First-principles data

- ZrSeS (space group P3m1): r2SCAN+D4 magnetic moment 0.00 Bohr magnetons per atom
- ThTaC2 (space group No. 62): DFT-r2SCAN magnetic moment 0.00 Bohr magnetons per atom
- YFeSi (space group P4/nmm): DFT-r2SCAN magnetic moment 1.00 Bohr magnetons per atom
- PdAuTl2 (space group No. 164): DFT-r2SCAN magnetic moment 0.00 Bohr magnetons per atom
- SiTeS (space group C2/m): DFT-r2SCAN magnetic moment 0.00 Bohr magnetons per atom
- LaMg2Bi2 (space group No. 164): DFT-r2SCAN magnetic moment 0.00 Bohr magnetons per atom
- La3GaO6 (space group No. 36): r2SCAN+rVV10 magnetic moment 0.00 Bohr magnetons per atom
- SnBi4Po7 (space group No. 164): optB86b-vdW magnetic moment 0.00 Bohr magnetons per atom